Relaxed structures from a DFT study of the aqueous cleavage of the Si-O bond of Si(OH)2-O in the ring Si(OH)2O(SiH2O) (a cluster model of strained SiO2) by HF with HCl; 3 further explicit waters, its parts already together

They can include metastable forms and fragments. Learned potentials proposed many of the starting structures.

The reactants' complex (1 Cl, 1 F, 12 H, 7 O and 2 Si atoms, singlet), relaxed in B3LYP-D4 in a continuum of water:
23
pbc="F F F"
O 0.011 -0.857 2.042
Si -0.513 -1.57 0.71
O -2.033 -1.087 0.392
O 0.511 -1.44 -0.633
Si 0.801 -3.113 -0.633
O -0.241 -3.213 0.695
F -0.974 2.077 -1.967
Cl -0.318 2.136 2.453
O 1.254 0.893 -1.553
O -2.201 1.735 0.028
O 2.126 2.058 0.505
H -0.137 0.112 2.229
H -2.524 -1.489 -0.344
H 0.28 -3.785 -1.832
H 2.194 -3.454 -0.307
H -2.341 0.767 0.118
H -1.54 1.929 -1.055
H 1.015 -0.046 -1.276
H 2.835 1.554 0.935
H -1.622 1.969 0.802
H 1.64 1.367 -0.701
H 0.387 1.36 -1.774
H 1.391 2.097 1.167

The products' complex (1 Cl, 1 F, 12 H, 7 O and 2 Si atoms, singlet), relaxed in B3LYP-D4 in a continuum of water:
23
pbc="F F F"
O 2.277 -0.399 -0.123
Si 1.418 -1.67 -0.706
O 0.705 -1.212 -2.072
O 0.415 -2.278 0.396
Si -0.919 -2.136 1.352
O -1.615 -0.655 1.145
F 2.469 -2.824 -1.067
Cl -2.195 -0.279 -1.836
O 1.13 2.015 0.064
O -0.384 2.264 -1.964
O -0.38 1.606 2.056
H 2.847 -0.519 0.654
H -0.248 -0.927 -2.061
H -1.846 -3.218 0.969
H -0.507 -2.207 2.765
H 1.615 1.149 -0.044
H -1.921 -0.445 0.222
H -1.027 1.512 -1.951
H 0.507 1.896 0.889
H -0.926 3.069 -1.921
H 0.518 2.134 -0.766
H -1.027 2.312 2.214
H -0.906 0.812 1.787

An intermediate (1 Cl, 1 F, 12 H, 7 O and 2 Si atoms, singlet), relaxed in B3LYP-D4 in a continuum of water:
23
pbc="F F F"
O 1.266 -1.076 -1.347
Si 1.785 0.274 -0.475
O 1.116 1.729 -0.839
O 0.42 -0.173 0.818
Si 1.549 -0.32 2.016
O 2.737 0.051 0.912
F 3.106 0.513 -1.468
Cl -3.145 -1.523 -1.321
O -1.416 2.786 -0.1
O -0.507 -2.741 -0.872
O -1.937 0.346 0.732
H 1.767 -1.283 -2.152
H -2.381 -0.222 0.036
H 1.678 -1.686 2.563
H 1.42 0.678 3.097
H -1.46 3.483 0.575
H 0.254 1.991 -0.457
H -1.851 3.159 -0.884
H 0.246 -2.011 -1.052
H -1.432 -2.322 -1.028
H -0.46 -3 0.067
H -1.912 1.289 0.394
H -0.844 0.058 0.785

An intermediate (1 Cl, 1 F, 12 H, 7 O and 2 Si atoms, singlet), relaxed in B3LYP-D4 in a continuum of water:
23
pbc="F F F"
O -1.254 -1.614 -0.017
Si -0.91 -0.816 -1.448
O -1.837 -1.046 -2.793
O 0.375 -1.95 -1.948
Si 1.683 -0.984 -1.838
O 0.572 0.262 -1.419
F -1.787 0.509 -0.977
Cl 1.059 2.713 0.058
O -1.561 2.153 1.758
O -0.816 -0.255 2.187
O 1.676 0.319 2.065
H -0.832 -2.483 0.075
H -1.516 -1.74 -3.387
H 2.605 -1.247 -0.72
H 2.372 -0.682 -3.103
H 1.639 1.088 1.451
H 0.693 1.17 -0.943
H -1.566 2.695 2.563
H -1.197 0.695 2.048
H 0.206 -0.118 2.166
H -1.047 -0.798 1.368
H -0.788 2.47 1.234
H 2.232 -0.34 1.619

An intermediate (1 Cl, 1 F, 12 H, 7 O and 2 Si atoms, singlet), relaxed in B3LYP-D4 in a continuum of water:
23
pbc="F F F"
O 0.82 -1.083 1.114
Si -0.033 -0.824 -0.294
O 0.77 -0.629 -1.711
O -1.819 -0.578 -0.232
Si -1.807 1.093 0.123
O -0.177 0.956 0.093
F -0.339 -2.442 -0.57
Cl 2.486 1.894 -2.544
O 3.029 0.491 1.653
O -3.625 -2.232 -0.535
O 1.924 2.349 0.308
H 2.266 -0.132 1.563
H 1.196 0.233 -1.92
H -2.404 1.88 -0.967
H -2.404 1.37 1.439
H 2.246 2.276 -0.658
H -2.588 -1.313 -0.37
H 3.11 0.674 2.602
H 1.023 -2.014 1.294
H -3.722 -2.483 -1.47
H -3.437 -3.062 -0.065
H 2.481 1.685 0.873
H 1.004 1.891 0.274
